Computed values

1. (C4H6O2N2)(C4H4O4) (space group P-1): DFT (r2SCAN) r2SCAN band gap without spin-orbit coupling 2.86 eV
2. La6CoGe2S14 (space group P3, no. 143): DFT (r2SCAN) effective density of states in the valence band at 300 K 2.2e+20 cm⁻³, VB1–VB2 splitting in the spin channel of the VBM 0.02 eV, separation of the valence-band edges of the two spin channels 0.03 eV
3. Na2TlSbSe4 (space group I-4m2, no. 119): r2SCAN+rVV10 E_form -0.68 eV/atom
4. Cs3NaMo2S8 (space group P-3m1, no. 164): hybrid DFT (HSE06) computed E_g^dir 2.50 eV, computed energy gap including spin-orbit interaction 2.45 eV